Computed values

r²SCAN+rVV10 predicts that Fe4CoNiPd2Al8 [I4/mmm] has a V/N of 12.5 Å^3/atom. DFT-r2SCAN predicts that Pt2CoGa [I4/mmm, No. 139] has a V/N of 13.9 Å^3/atom. r²SCAN+rVV10 gives TaPd2Se4 [Pnma, No. 62] a V/N of 21.4 Å^3/atom. DFT-r2SCAN gives Y2ScSi2 [P4/mbm, No. 127] a V/N of 22.3 Å^3/atom.